Calculated properties

interstitial H in non-crystalline In2O3 (180-atom cell, configuration 2, Fermi energy at the conduction band edge, ½H2 reference) was studied in r²SCAN (remark: a learned potential made the glass; not checked against measurements; the trap may ionise in a larger cell; includes a lasting rearrangement of the glass), where its E_form at the most stable site (OH beside 2 trapped e⁻, q = -1) equals 0.63 eV.
oxygen vacancy in amorphous indium–gallium–zinc oxide (In:Ga:Zn atomic ratio 1:1:2) (sample-averaged, EF = CBM, ½O2 reference) was studied in HSE (remark: a learned potential made the glass; not checked against measurements), where its E_form (q = +2, most stable site) equals 2.40 eV and its E_form (q = 0, most stable site) equals 2.46 eV.
Within HSE, interstitial H in non-crystalline In-Ga oxide of metal ratio In:Ga = 3:1 (180-atom cell, configuration 7, Fermi energy at the conduction band edge, ½H2 reference) (remark: a learned potential made the glass; not checked against measurements; the trap may ionise in a larger cell; includes a lasting rearrangement of the glass) is found to have an E_form at the most stable site (OH beside 2 trapped e⁻, q = -1) of 0.54 eV.
amorphous InGaZnO4 with an O vacancy (168-atom cell, configuration 1, Fermi energy at the conduction band edge, ½O2 reference) was studied in HSE06 (relaxed in HSE06) (remark: a learned potential made the glass; not checked against measurements), where its E_form (q = +2, most stable site) equals 2.09 eV and its E_form (q = 0, most stable site) equals 2.29 eV.
Within r²SCAN, an O vacancy in amorphous In-Ga-Zn oxide (In:Ga:Zn = 10:1:1) (177-atom sample no. 5, Fermi level at the conduction band minimum, against ½O2) (remark: a learned potential made the glass; not checked against measurements) is found to have an E_form (q = +2, most stable site) of 1.04 eV.
interstitial H in non-crystalline In-Zn oxide of metal ratio In:Zn = 1:2 (156-atom cell, configuration 5, Fermi energy at the conduction band edge, ½H2 reference) was studied in DD-PBE0 (remark: a learned potential made the glass; not checked against measurements; includes a lasting rearrangement of the glass), where its E_form at the most stable site (OH beside 2 trapped e⁻, q = -1) equals 0.12 eV.
Within HISS, hydrogen interstitial defect in amorphous In-Ga-Zn oxide of metal composition In:Ga:Zn = 4:1:1 (174-atom cell, configuration 2, Fermi energy at the conduction band edge, ½H2 reference) (remark: a learned potential made the glass; not checked against measurements; includes a lasting rearrangement of the glass) is found to have an E_form at the most stable site (OH beside 2 trapped e⁻, q = -1) of 0.13 eV.
Within DD-PBE0, hydrogen interstitial defect in amorphous In-Ga-Zn oxide of metal composition In:Ga:Zn = 1:3:6 (154-atom cell, configuration 4, Fermi energy at the conduction band edge, ½H2 reference) (remark: a learned potential made the glass; not checked against measurements; includes a lasting rearrangement of the glass) is found to have an E_form at the most stable site (OH beside 2 trapped e⁻, q = -1) of -1.51 eV.
hydrogen interstitial defect in amorphous In-Ga-Zn oxide of metal composition In:Ga:Zn = 1:4:1 (sample-averaged, EF = CBM, ½H2 reference) was studied in HISS (remark: a learned potential made the glass; not checked against measurements), where its E_form (q = +1, most stable site) equals -0.43 eV and its E_form at the most stable site (q = -1, hydride only for q = -1) equals -0.16 eV.
interstitial H in non-crystalline In-Zn oxide of metal ratio In:Zn = 1:1 (162-atom cell, configuration 2, Fermi energy at the conduction band edge, ½H2 reference) was studied in DD-PBE0 (remark: a learned potential made the glass; not checked against measurements; includes a lasting rearrangement of the glass), where its E_form at the most stable site (OH beside 2 trapped e⁻, q = -1) equals -0.26 eV.
Within r²SCAN, interstitial H in amorphous Ga-Zn oxide (Ga:Zn = 2:1) (mean over samples, Fermi level at the conduction band minimum, against ½H2) (remark: a learned potential made the glass; not checked against measurements) is found to have an E_form (q = +1, most stable site) of -0.58 eV and an E_form at the most stable site (q = -1, hydride only for q = -1) of 0.24 eV.
Within HSE, interstitial H in amorphous In-Ga oxide (In:Ga = 1:1) (180-atom sample no. 7, Fermi level at the conduction band minimum, against ½H2) (remark: a learned potential made the glass; not checked against measurements) is found to have an E_form (q = +1, most stable site) of -1.36 eV and an E_form at the most stable site (q = -1, hydride only for q = -1) of 0.87 eV.